Calculated properties

Compound & Space group & Theory & Remark & Formation energy [eV/atom] & experiment \\
\hline
BaY2O4 & Fd-3m & MACE-MPA-0 (machine-learned potential) & - & -3.4 & - \\
WIr4Al5 & P4/mmm & r²SCAN & - & -0.8 & - \\
In$_3$Zn$_2$Sn intermetallic & #123 & SOGGA & - & 0.1 & - \\
TaNb$_3$Ni$_4$Ga$_4$ intermetallic & #215 & GGA-PBEsol & - & -0.4 & - \\
scandium oxide (Sc$_2$O) & #129 & DFT-LDA & doubtful: it includes the strain energy of another functional's geometry & -2.2 & - \\
θ-Al2Cu & I4/mcm & AM05 & - & -0.2 & formation enthalpy -9.75 kcal/mol (298 K) \\
Ti$_2$WCu intermetallic & #225 & GGA-PBEsol & - & 0.0 & - \\
SnGe$_5$SiC & #6 & optB88-vdW & doubtful: it includes the strain energy of another functional's geometry & 0.3 & - \\